DFT results

Within HSE06, BaSr2W2O9 in R3m (remark: doubtful: it includes the strain energy of another functional's geometry) is found to have a mixing energy relative to Ba$_3$W$_2$O$_9$ and Sr$_3$W$_2$O$_9$ in the R-3m structure of 1.939 meV per atom.
Within AM05, Sn$_3$N$_4$ in R-3m (remark: without LO-TO splitting) is found to have a highest optical phonon frequency at Γ of 630 1/cm.
Within HSE06, In$_6$Au$_2$CuPd$_3$ in R-3 is found to have an average volume per atom of 20.9 Å³ per atom.
MgZnSeTe in R3m (-0.8% biaxial strain in the (0001) plane) was studied in HSE06, where its calculated min. direct gap equals 2.480 eV.